Computed values

r2SCAN with HSE06 band edges gives Ar(i) in zinc blende BP (space group F-43m, no. 216) (remark: the carriers may be the host's own; a lower state may be missing) a highest stable charge of 1 e and a lowest stable charge of 0.00 e.
HSE06 gives Ba on Al's site in InAlP2 (space group P-4m2) (remark: a charge may not be stable; a further charge may be stable; not checked against measurements) a highest stable charge of 2 e.
r2SCAN+rVV10 with HSE06 band edges predicts that Sr on Al's site in AlSb (space group F-43m) (remark: this method missed its lab check) has a highest stable charge of 1 e and a lowest stable charge of -1 e.
HSE06 gives Cr(i) in ordered Ga0.25Al0.75P (space group P-43m, no. 215) (ordered phase of the alloy) (remark: a lower state may be missing; a charge may not be stable; this method missed its lab check) a highest stable charge of 2 e.